DFT results

pristine p(2×2)-reconstructed Ge(100) with buckled dimers, F atom (bonded to W, and to Ge of the surface) of intact adsorbed WF6, adsorption density 0.78 nm⁻²
functional: r²SCAN+rVV10
remark: partly dissociated, with a bond stretched by over 18%
length of the F–W bond: 2.24 Å
F–Ge bond length to the surface: 1.90 Å
height along the surface normal, measured from the adsorbate-free slab's topmost heavy atom: 1.2 Å

pristine (10-10)-oriented slab of wurtzite-phase ZnO, F atom (in F4W; bonded to W; one of 3 alike) of the adsorbed product of the step WF5* → WF4* + F* (earlier: WF6 dissociates at its bond to F), adsorption density 0.75 nm⁻²
functional: r²SCAN+rVV10
remark: the product may have lower forms
length of the F–W bond: 1.87 Å
height along the surface normal, measured from the adsorbate-free slab's topmost heavy atom: 1.8 Å